According to ωB97M-V/SMD//B3LYP-D4, HF₂⁻-induced splitting of the Ge–N bond in the oxidized germanium nitride surface model GeF₃-NH₂ under aqueous conditions (3 further explicit waters, etchant at 1 mol/L, associative path) (remark: this method missed its lab check) has a ΔG(TS4) relative to reactants at infinite separation, Ge-F forms, H transfer, 25 °C of -36.2 kJ mol⁻¹, a Gibbs free energy of the fourth intermediate (adduct) relative to the separated reactants at 25 °C of -102.4 kJ mol⁻¹, a Gibbs energy change from the separated reactants to the fifth transition state (Ge–N bond rupture) at 25 °C of -33.6 kJ mol⁻¹ and a G(product complex) − G(separated reactants) at 25 °C of -123.8 kJ mol⁻¹.
At the r²SCAN-D4/SMD//B3LYP-D4 level, the reaction of the F⁻ anion with the silicon nitride model compound SiF₃-NHSiH₃ to break the Si–N bond under aqueous conditions (2 further explicit waters, etchant at 1 mol/L, associative path) (remark: this method missed its lab check) shows a Gibbs free energy change at 25 °C on going from the separated reactants to transition state 4 (breaking of the Si-N bond) of -52.5 kJ mol⁻¹ and a G(product complex) − G(separated reactants) at 25 °C of -71.6 kJ mol⁻¹.
At the DLPNO-CCSD(T)/CBS//B3LYP-D4 plus ωB97M-V/SMD solvation level, the reaction of HF with Si(OH)₂F–OSi(OH)₃ (model compound for SiO₂) that cleaves the Si–O linkage in aqueous solution (1 further explicit water, etchant at 1 mol/L, associative path) (remark: this method missed its lab check) shows a Gibbs free energy change at 25 °C on going from the separated reactants to transition state 4 (breaking of the Si-O bond) of 38.5 kJ mol⁻¹ and a G(product complex) − G(separated reactants) at 25 °C of 12.5 kJ mol⁻¹.
According to LC-ωPBE-D3(BJ)/SMD//B3LYP-D4, the cleavage of the Si–N bond of the silicon nitride cluster model SiF₃-N(SiH₃)₂ by HF in aqueous solution (2 further explicit waters, etchant at 1 mol/L, associative path) (remark: this method missed its lab check; no saddle was found, so a constrained structure stands in for it) has a Gibbs free energy change at 25 °C on going from the separated reactants to transition state 4 (breaking of the Si-N bond) of -5.2 kJ mol⁻¹.
According to ωB97M-V/C-PCM//B3LYP-D4, the breaking of the Ti-O bond in a cluster model of TiO₂, Ti(OH)₂F-OTi(OH)₃, by aqueous H₂O₂ along a pathway that preserves the latter's O-O bond (3 further explicit waters, etchant at 1 mol/L, a path on which the metal first binds the new group) (remark: this method missed its lab check; includes the metal's uptake of water; the metal may hold too few waters; forms with a further bridge, which can be much lower, were left out) has a Gibbs free energy change at 25 °C on going from the separated reactants to transition state 4 (breaking of the Ti-O bond) of -14.8 kJ mol⁻¹ and a G(product complex) − G(separated reactants) at 25 °C of -27.8 kJ mol⁻¹.
At the ωB97M-V/SMD//B3LYP-D4 level, aqueous Si-O scission with F⁻ as the etching species (Si(OSiH₃)F₂-OSiH₃ cluster for SiO₂) (6 further explicit waters, etchant at 1 mol/L, associative path) (remark: this method missed its lab check) shows a relative Gibbs energy of TS4 (hydrogen transfer, 25 °C, separated reactants taken as zero) of 16.4 kJ mol⁻¹, a Gibbs free energy of the fourth intermediate (adduct) relative to the separated reactants at 25 °C of 15.8 kJ mol⁻¹, a Gibbs energy change from the separated reactants to the fifth transition state (Si–O bond rupture) at 25 °C of 19.4 kJ mol⁻¹ and a G(product complex) − G(separated reactants) at 25 °C of -10.6 kJ mol⁻¹.
According to ωB97M-V/SMD//B3LYP-D4, the aqueous cleavage of the Si-N bond of Si(NH2)F2-N(SiH3)2 (a cluster model of silicon nitride) by HO2⁻ (keeping its O-O bond) (3 further explicit waters, etchant at 1 mol/L, associative path) (remark: this method missed its lab check; in ωB97M-V/SMD it lies below a neighboring minimum, so is no barrier from that side) has a fourth transition-state free energy with respect to infinitely separated reactants (2 hydrogen transfers, 25 °C) of -7.3 kJ mol⁻¹.
At the LC-ωPBE-D3(BJ)/SMD//B3LYP-D4 level, the reaction in which aqueous H₂O₂ retains its O–O bond while splitting the Ge–N bond of a GeF₃-NHGe(OH)₃ cluster mimicking an oxidized germanium nitride surface (3 further explicit waters, etchant at 1 mol/L, associative path) (remark: this method missed its lab check) shows a ΔG(TS4) relative to reactants at infinite separation, Ge-O forms, H transfer, 25 °C of -3.9 kJ mol⁻¹, a Gibbs free energy of the fourth intermediate (adduct) relative to the separated reactants at 25 °C of -36.1 kJ mol⁻¹, a free-energy difference at 25 °C (fifth intermediate, an adduct, minus separated reactants) of -38.3 kJ mol⁻¹ and a G(product complex) − G(separated reactants) at 25 °C of -31.8 kJ mol⁻¹.
According to r²SCAN-D4/SMD//B3LYP-D4, the breaking of the Si-N bond by H₂F₃⁻(aq) in SiN_x modeled as the cluster Si(NH₂)(OH)₂-N(SiH₃)₂ (3 further explicit waters, etchant at 1 mol/L, associative path) (remark: this method missed its lab check; in ωB97M-V/SMD it lies below a neighboring minimum, so is no barrier from that side) has a Gibbs free energy change at 25 °C on going from the separated reactants to transition state 4 (breaking of the Si-N bond) of -43.4 kJ mol⁻¹.